When the V_O^0 defect (site 2 of 6) in hafnium zirconium oxide (HfZr3O8) (Pmm2) (24-atom cell, from the pure elements) is calculated with PBE, the formation enthalpy is 5.81 eV.
When the V_Se^0 defect (6-fold site) in GeSb2Se2Te2 (R3m) (28-atom cell, from the pure elements) is calculated with rVV10, the formation enthalpy is 1.68 eV.
When a neutral Bi vacancy (site 1 of 3) in BiTe (P-3m1) (36-atom cell, Bi-rich) is calculated with PBE+D3(BJ), the formation enthalpy is 1.82 eV.
We ran r2SCAN on the Ti_Hf^0 defect in HfTiCO (R3m) (28-atom cell, from the pure elements) and found that its formation enthalpy is -0.01 eV.
We ran LDA on a neutral Si vacancy in 2H-SiC (P63mc) (48-atom cell, C-rich) (remark: doubtful: it includes the strain energy of another functional's geometry) and found that its formation enthalpy is 8.02 eV.
When the Vac_V^0 defect in α-vanadia (Pmmn) (28-atom cell, V-rich) is calculated with LDA (remark: doubtful: it includes the strain energy of another functional's geometry), the formation enthalpy is 12.43 eV.
We ran PBE on the V_Zr^0 defect in hcp zirconium (36-atom cell, from the pure elements) (remark: doubtful: it includes the strain energy of another functional's geometry) and found that its formation enthalpy is 1.66 eV. Experimentally, Zr (β (bcc), Im-3m) has a vacancy formation energy of 1.75 eV.
We ran revTPSS on the In_P^0 defect in InAl3AsPSb2 (Pmm2) (32-atom cell, from the pure elements) (remark: doubtful: it includes the strain energy of another functional's geometry) and found that its formation enthalpy is 2.53 eV.
We ran PET-OMat-S (machine-learned potential) on a neutral Pt vacancy in Pt2Si (I4/mmm) (24-atom cell, Pt-rich) and found that its formation enthalpy is 1.66 eV.
We ran PET-MAD-S 1.6 (machine-learned potential) on the N_i^0 defect in scandium aluminum nitride (ScAlN2) (R-3m) (32-atom cell, from the pure elements) and found that its formation enthalpy is 3.41 eV.
When the S_Al^0 defect (6-fold site) in CuAl5S8 thiospinel (28-atom cell, from the pure elements) is calculated with PBE, the formation enthalpy is 4.95 eV.
We ran PET-OMAD-S (machine-learned potential) on a neutral Nb vacancy in NbMoRu6 (P4/mmm) (under +2% of biaxial strain in the (001) plane, 32-atom cell, from the pure elements) and found that its formation enthalpy is 4.84 eV.
When the V_In^0 defect in rock-salt indium monotelluride (32-atom cell, In-rich) is calculated with AM05 (remark: doubtful: it includes the strain energy of another functional's geometry), the formation enthalpy is 0.43 eV.
When the Cu_i^0 defect in caesium hexafluorosilicate (Fm-3m) (36-atom cell, from the pure elements) is calculated with r2SCAN, the formation enthalpy is 3.86 eV.
When the V_Ir^0 defect in RuIr intermetallic (P4/mmm) (32-atom cell, Ru-rich) is calculated with PET-MAD-S 1.6 (machine-learned potential), the formation enthalpy is 2.50 eV.
We ran r2SCAN+rVV10 on the V_Ge^0 defect (site 1 of 2) in SnGe2N4 (P21/m) (28-atom cell, from the pure elements) (remark: doubtful: it includes the strain energy of another functional's geometry) and found that its formation enthalpy is 9.10 eV.